Calculated properties

formula & symmetry & case & method & remark & surface energy [J/m²] \\
\hline
Ga3AlSeTe5 & Cm & (010) surface, 8.3 Å film & hybrid DFT (HSE06) & - & 0.25 \\
Y2ScAg(110) slab & P4/mmm, no. 123 & 9.9 Å film & SevenNet-0 (machine-learned potential) & - & 0.69 \\
CuSbS(010) slab & Pnma, no. 62 & 5.9 Å film & SevenNet-0 (machine-learned potential) & - & 0.23 \\
ZrRh8Sb2 & Immm & (001) surface, 12.1 Å film & HSEsol & doubtful: it includes the strain energy of another functional's geometry & 2.15 \\
Sc2Zr3N4(10-10) slab & P-3m1, no. 164 & 11.1 Å film & MACE-MPA-0 (machine-learned potential) & - & 2.24 \\
Ta2C (tantalum hemicarbide) & P-31m, no. 162 & (10-10)-oriented surface, 12.4 Å film & r2SCAN+SOC & doubtful: it includes the strain energy of another functional's geometry & 3.53 \\
Pt4Pd3(010) slab & Immm, no. 71 & 3.9 Å film & DFT-PBEsol & - & 2.10 \\
Pd2Cu2InSn(100) slab & I4mm, no. 107 & 3.8 Å film & BEEF-vdW & doubtful: it includes the strain energy of another functional's geometry & 0.93 \\